DFT results

Within WC, HfTaGe2 (P4/mmm) is found to have a density of electronic states g(E) within roughly 0.2 eV on either side of the Fermi level of 0.501 states/eV per atom and an average Fermi velocity of 5.028 10⁵ m/s. Within DFT (r2SCAN), AgCu2Al3 (Fmm2) (+1.6% biaxial strain in (001), no Poisson relaxation) is found to have a density of electronic states g(E) within roughly 0.2 eV on either side of the Fermi level of 0.291 states/eV per atom and a mean in-plane normal stress in the tension-positive convention of 3.581 GPa. NbPF (Cmmm) (-3.6% uniaxial strain along [010]) was studied in vdW-DF, where its density of electronic states g(E) within roughly 0.2 eV on either side of the Fermi level equals 0.489 states/eV per atom. Within DFT (PBEsol), PtCuIn (F-43m) is found to have a density of electronic states g(E) within roughly 0.2 eV on either side of the Fermi level of 0.401 states/eV per atom, an average Fermi velocity of 9.574 10⁵ m/s, a G_H of 14.17 GPa, an E_VRH of 41.06 GPa, a stiffness matrix element C11 of 150.2 GPa and a stiffness matrix element C12 of 126.6 GPa. Co2PdSi6 (P-3m1) was studied in MS2, where its density of electronic states g(E) within roughly 0.2 eV on either side of the Fermi level equals 0.248 states/eV per atom. SrCu2O3 (Cmmm) (-3% biaxial strain in the (001) plane) was studied in DFT (PBE), where its density of electronic states g(E) within roughly 0.2 eV on either side of the Fermi level equals 0.301 states/eV per atom and its E_strained − E_unstrained equals 33.38 meV atom⁻¹. TaTiRu2Rh2Co2 (Pmmm) (+2.4% equibiaxial strain in (001)) was studied in optB88-vdW, where its density of electronic states g(E) within roughly 0.2 eV on either side of the Fermi level equals 1.023 states/eV per atom. TaTiCN (P4/mmm) was studied in DFT (PBE), where its density of electronic states g(E) within roughly 0.2 eV on either side of the Fermi level equals 0.352 states/eV per atom and its average Fermi velocity equals 7.851 10⁵ m/s. Within DFT (PBE), MnP-type PdSi (Pnma) is found to have a density of electronic states g(E) within roughly 0.2 eV on either side of the Fermi level of 0.277 states/eV per atom. Within DFT (PBEsol), NiO (P42/mnm) is found to have a density of electronic states g(E) within roughly 0.2 eV on either side of the Fermi level of 1.107 states/eV per atom. Within DFT (LDA), C49-TiSi2 (under uniaxial strain of -0.75% in the [010] direction) is found to have a density of electronic states g(E) within roughly 0.2 eV on either side of the Fermi level of 0.259 states/eV per atom. Within optB88-vdW, rock-salt HfC (Fm-3m) (+0.5% biaxial strain in the (110) plane) is found to have a density of electronic states g(E) within roughly 0.2 eV on either side of the Fermi level of 0.141 states/eV per atom, an E_strained − E_unstrained of 1.038 meV atom⁻¹ and a mean in-plane normal stress in the tension-positive convention of 2.591 GPa.